{"formula": "CH3C(CH2)N adsorbed on the Si-terminated Mo3Si(110) surface", "xc": "r2SCAN+rVV10//rev-vdW-DF2", "remark": "the same calculation in rev-vdW-DF2 missed its lab check", "formation energy (gas-phase references: CH4, NH3, H2) [eV]": 2.53}
{"formula": "CCHCHCHC(C)CHC adsorbed on the Ru (0001) facet", "xc": "rev-vdW-DF2", "remark": "this method missed its lab check", "ΔE_form (ref. CH4(g) and H2(g)) [eV]": 7.35}